Calculated properties

Q: What does r2SCAN give for N,F-codoped polar orthorhombic Hf0.5Zr0.5O2 (Pca2_1) with N on 1.56% and F on 1.56% of the anion sites (stress-free, one quasi-random Hf16Zr16O62NF cell, uniform polarization reversal with the polar and spacer layers swapping roles) (remark: the same calculation in r2SCAN+rVV10 missed its lab check; another path to the same state is lower; real films switch at far lower fields)?
A: The theoretical intrinsic coercivity from the steepest slope of the polarization-reversal path, forward is 14.9 MV/cm and the backward-switching intrinsic Ec, from the steepest gradient of the energy–polarization path is 11.1 MV/cm.

Q: What does r²SCAN ΔSCF on r²SCAN+rVV10 geometries give for a surface O atom (bonded to Si, and to Si of the adsorbate; 0.1 Å above the adsorbate-free surface's top heavy atom) beside the adsorbed product of the step O-SiH2(SiH3)* + O3 → O-SiH(SiH3)(OOOH)* (earlier: Si3H8 binds at O-H and loses SiH3 as SiH4) on OH-terminated α-cristobalite SiO2(101) bearing 4.9 single Si–OH groups per square nanometer (coverage 0.61 per nm²) (remark: its lab check passed, but had no case like this; the product may have lower forms)?
A: The BE(O 1s) relative to E_vac of the surface prior to adsorption (single-line experimental calibration) is 537.78 eV, the O 1s chemical shift referenced to the substrate's own O 1s line is -0.19 eV, the initial-state contribution to the O 1s core-level shift relative to the substrate peak is -0.10 eV and the final-state (screening) contribution to the O 1s binding energy shift from the substrate line is -0.09 eV.

Q: What does DD-PBE0 on HSE06 geometries give for the hydrogen-gallium pair (H_i–Ga_Al) in AlN (charge 0, spin 1/2, about Cs symmetry, nucleus: Al with 4 N at 1.88 to 1.90 Å, 3.97 Å from the atom with the most spin) (remark: this charge is never the stable one; the isotropic part lacks core polarization)?
A: The isotropic component of the aluminum-27 hyperfine interaction is 26.0 MHz and the ²⁷Al anisotropic hyperfine constant b (A∥ = a + 2b) is 2.74 MHz.

Q: What does HSE06 on r²SCAN geometries give for Bi on Si's site at the 90° Shockley partial in Si (Fd-3m) (Burgers vector 1/6⟨112⟩, line along ⟨110⟩, glide plane (111), core structure: glide set, with the single-period reconstruction, one defect per 15.4 Å of line) (remark: the same calculation in r2SCAN missed its lab check)?
A: The Eb to the dislocation (Eb > 0 attractive), EF − E_VBM = 0.1 eV is 0.45 eV and the Eb to the dislocation (Eb > 0 attractive), EF − E_VBM = 0.98 eV is 0.66 eV.

Q: What does r²SCAN+rVV10 on rescaled rev-vdW-DF2 geometries give for Hf in place of one Mo atom 4.6 Å below the Mo/Si-terminated tetragonal MoSi2(110) surface (remark: the same calculation in rev-vdW-DF2 missed its lab check on pure metals)?
A: The reaction energy ΔE for host + Hf(s) → Hf-substituted host + Mo(s) is 1.16 eV.

Task: estimate the DD-PBE0 on HSE06 geometries result for a substitutional titanium impurity at the magnesium site in MgO (charge 0, spin 1, about C2h symmetry, nucleus: O with 6 Mg at 2.10 to 2.11 Å, 4.7 Å from the atom with the most spin, mean of 12 alike).
Answer: Fermi contact hyperfine coupling a_iso of ¹⁷O -0.27 MHz, A_dip(¹⁷O) (A∥ = A_iso + 2A_dip) -0.12 MHz, ¹⁷O quadrupolar coupling constant CQ 0.09 MHz and spin density integrated over the atom's Voronoi cell 0.001 electrons

Q: What does HSE06 give for Cl on O's site in amorphous In-Ga-Zn oxide (In:Ga:Zn = 5:1:3) (at an O site originally bonded to Ga at 1.88 Å, In at 2.16 Å, In at 2.18 Å, In at 2.23 Å) (remark: a learned potential made the glass; not checked against measurements; one site in one model)?
A: The Fermi level, counted upwards from the conduction band minimum, at which the ion takes two electrons and parts into a neutral O vacancy and a distant ion (charge +1) is 0.46 eV.

Q: What does HSE06 give for the nitrogen-gallium pair (N_As–Ga_As) in GaAs (charge +1, spin 1/2, about C1 symmetry, nucleus: As with 4 Ga at 2.44 to 2.46 Å, 4.06 Å from the atom with the most spin) (remark: the isotropic part lacks core polarization; in a test radical the isotropic part was over 25% off the all-electron value)?
A: The Fermi contact hyperfine constant of ⁷⁵As is 24.8 MHz and the axial hyperfine interaction parameter b for ⁷⁵As (where A∥ = a + 2b) is 13.0 MHz.